* HgIn2As2Br2 (space group C2): PW91 average electron effective mass 0.23 m_e